DFT results

an extra Be atom in organosilicate glass (SiCOH) with CH$_2$ as a quarter of its bridges (q = +2, average of the lowest-energy sites of the cells) was studied in DFT-r2SCAN (remark: this method missed its lab check; the glass is a bond-switching model), where its distance from Be to its nearest atom equals 1.61 Å.
Be on Ga's site at the As core of the perfect 60° dislocation in GaAs (space group No. 216) (Burgers vector 1/2⟨110⟩, line along ⟨110⟩, glide plane (111), core structure: glide set, with a 5/7 ring and a single period, one defect per 16.0 Å of line) was studied in DFT-r2SCAN, where its distance from Be to its nearest atom (in the bulk, charge -1) equals 2.29 Å and its Löwdin charge of Be (in the bulk, charge -1) equals 1.36 e.